reaction cyclo[C(CH2CH3)CH2CH2CHCH]* → EtCpH* + H* on Ru(10-15), EtCpH: 1-ethylcyclopentadiene by harmonic transition-state theory on optB88-vdW//rev-vdW-DF2 (remark: the same calculation in rev-vdW-DF2 missed its lab check on barriers) → base-10 logarithm of the forward reaction rate constant in s⁻¹ at 200 °C 11.4, base-10 logarithm of the forward reaction rate constant in s⁻¹ at 300 °C 11.7, base-10 logarithm of the forward reaction rate constant in s⁻¹ at 400 °C 11.9, log₁₀(k_−1/s⁻¹), reverse step, per site with θ = 1 for each reacting adsorbate, T = 300 °C 6.8